NbTiN [P31m] by r2SCAN => formation energy -1.27 eV atom⁻¹
Cs2VMnF6 [Fm-3m] by PBEsol => formation energy -2.52 eV atom⁻¹
Ga2AlNAs2 [Cm] by LDA => formation energy -0.44 eV atom⁻¹
Mg3Hg3Se4Te2 [P3m1] by r2SCAN+rVV10 => formation energy -0.75 eV atom⁻¹
BaSrZnO2Br2 [Cm] by r2SCAN => formation energy -2.44 eV atom⁻¹
SrSnSSe [P4/mmm] by PBEsol => formation energy -1.27 eV atom⁻¹
Ti2AgCu [P4mm] by LAK => formation energy 0.00 eV atom⁻¹
MoCu2 [P6/mmm] by MACE-MPA-0 (machine-learned potential) => formation energy 0.25 eV atom⁻¹
InGa5PAs5 [P3m1] by PET-MAD-S 1.6 (machine-learned potential) => formation energy -0.41 eV atom⁻¹
HgMn3STe3 [Amm2] by r2SCAN+rVV10 (remark: not the ground state) => formation energy -0.50 eV atom⁻¹
Te2O2I7F [P1] by rVV10 => formation energy -0.70 eV atom⁻¹
Au2SnS2Se [Cmc21] by PBEsol => formation energy -0.14 eV atom⁻¹
ScAlIn [F-43m] by SevenNet-l3i5 (machine-learned potential) => formation energy -0.22 eV atom⁻¹
WMn2Ga [Fm-3m] by HSE06 => formation energy 0.16 eV atom⁻¹
CaYCu2Ga4 [Amm2] by AM05 (remark: doubtful: it includes the strain energy of another functional's geometry) => formation energy -0.48 eV atom⁻¹
Pb2Mg2SeSTe2 [Pm] by r2SCAN => formation energy -0.89 eV atom⁻¹